Simulation summary

Calculations on Br10CsRbSn4 [I422] with N12-SX (remark: doubtful: it includes the strain energy of another functional's geometry) yield an enthalpy of mixing ΔH_mix from the I4/mcm end members RbSn2Br5 and CsSn2Br5 of 1.069 meV per atom.